Q: What does DFT-r2SCAN give for interstitial O atom in the vicinity of the SiO$_{2}$/Si$_{3}$N$_{4}$ interface (1.9 Å from interface 1 in a-SiO$_{2}$, bonded to 2 Si for q = +2 and to 2 Si for q = -2) (remark: one site in one model; shallow levels aren't counted; includes a wider rearrangement of the stack; the defect moves or rebonds away from this site)?
A: The stable charge state at the a-Si$_{3}$N$_{4}$ VBM is 1 e and the stable charge state at the CBM of amorphous Si$_{3}$N$_{4}$ is -2 e.